Simulation summary

Mo2C (P-31m), Au substituting for Mo, 1 in 18; r²SCAN (remark: doubtful); substitution energy: 2.5 eV
HfZrAs2S2 (C2), Ge substituting for As, 1 in 10; r²SCAN; substitution energy: 1.1 eV
black P (Cmce), C on a lattice site (C$_\text{P}$), 1-in-24 replacement; rev-vdW-DF2; substitution energy: 1.8 eV
RhIr$_{7}$ (Fm$\bar{3}$m), Ir-site Au (Au$_\text{Ir}$) (next to 10 Ir and 2 Rh), 1-in-28 replacement; HSE (remark: doubtful); substitution energy: 1.1 eV
BiSn$_{7}$Ni$_{6}$ (Pm), Sn-site Ga (Ga$_\text{Sn}$) (site 5 of 7), 1-in-14 replacement; DFT-LDA (remark: doubtful: it includes the strain energy of another functional's geometry); substitution energy: -0.1 eV
CV$_{2}$ (P$\bar{3}$m1), C-site Cl (Cl$_\text{C}$), 1-in-9 replacement; HSE (remark: doubtful); substitution energy: 3.7 eV
stannite SnCoCu$_{2}$Se$_{4}$, Sn-site vanadium, 1-in-4 replacement; HSE (remark: doubtful: it includes the strain energy of another functional's geometry); substitution energy: -0.6 eV
VTi$_{3}$C$_{2}$P$_{2}$ (P3m1), vanadium-site Nb (Nb$_\text{V}$), 1-in-4 replacement; HSE; substitution energy: -0.1 eV
1T-TiSe$_{2}$, Ti-site As (As$_\text{Ti}$), 1-in-9 replacement; r2SCAN-L (remark: doubtful: it includes the strain energy of another functional's geometry); substitution energy: 3.9 eV
ordered LaNi$_{2}$Sb$_{0.5}$As$_{1.5}$ (P$\bar{4}$m2), Sb-site Ga (Ga$_\text{Sb}$), 1-in-4 replacement; r2SCAN+SOC (remark: doubtful: it includes the strain energy of another functional's geometry); substitution energy: -0.4 eV
Al$_{2}$GaIn$_{3}$N$_{6}$ (C2), Al-site Cd (Cd$_\text{Al}$), 1-in-8 replacement; r²SCAN; substitution energy: 5.6 eV
Ga$_{2}$CoMn (P4/mmm), Co-site Ir (Ir$_\text{Co}$), 1-in-8 replacement; BEEF-vdW (remark: doubtful: it includes the strain energy of another functional's geometry); substitution energy: -0.1 eV
Ga$_{5}$In$_{2}$P$_{2}$As$_{5}$ (P1), In-site Ge (Ge$_\text{In}$) (next to 4 As), 1-in-4 replacement; HSE (remark: doubtful: it includes the strain energy of another functional's geometry); substitution energy: 1.5 eV
GaZn$_{2}$AgSe$_{4}$ (Pm), Ga-site Pb (Pb$_\text{Ga}$), 1-in-4 replacement; MACE-MPA-0+D3(BJ) (machine-learned potential); substitution energy: 0.9 eV
HfGe3Si2N8 (C2/m), C substituting for N (next to 1 Ge, 1 Hf and 2 Si), 1 in 16; MACE-MPA-0 (machine-learned potential); substitution energy: 2.6 eV
ZrCuScSe$_{4}$ (Imma), Sc-site Cd (Cd$_\text{Sc}$), 1-in-4 replacement; HSE; substitution energy: 4.6 eV
Pd$_{6}$AgYO$_{8}$ (Pm$\bar{3}$), O-site F (F$_\text{O}$), 1-in-16 replacement; SevenNet-0 (machine-learned potential); substitution energy: -0.7 eV
ordered GaSe$_{0.25}$S$_{0.75}$ (P$\bar{6}$m2), Ga-site Al (Al$_\text{Ga}$) (site 3 of 4), 1-in-32 replacement; r2SCAN+D3(BJ)-ATM; substitution energy: -0.5 eV
wurtz-stannite Cu$_{2}$MgSiS$_{4}$, Mg-site Sb (Sb$_\text{Mg}$), 1-in-4 replacement; SevenNet-0 (machine-learned potential); substitution energy: 3.0 eV
Sb$_{2}$AsS$_{2}$ (C2/m), Sb-site Ir (Ir$_\text{Sb}$) (5-fold site), 1-in-12 replacement; MACE-MPA-0 (machine-learned potential) (remark: doubtful: it includes the strain energy of another functional's geometry); substitution energy: 0.8 eV
cubic perovskite FeSrO$_{3}$, Fe-site Sn (Sn$_\text{Fe}$), 1-in-7 replacement; GGA-PBEsol (remark: doubtful: two programs disagree under PBEsol); substitution energy: 0.0 eV
perovskite LuLaO$_{3}$, La-site Ba (Ba$_\text{La}$), 1-in-8 replacement; r2SCAN+D3(BJ)-ATM; substitution energy: 3.9 eV
cubic GaN, Ga-site Sb (Sb$_\text{Ga}$), 1-in-16 replacement; PET-OMat-S (machine-learned potential); substitution energy: 4.2 eV
Al$_{3}$Ga$_{4}$As$_{7}$ (P1), Ga-site Ge (Ge$_\text{Ga}$) (site 2 of 2), 1-in-8 replacement; r²SCAN (remark: doubtful: it includes the strain energy of another functional's geometry); substitution energy: 1.8 eV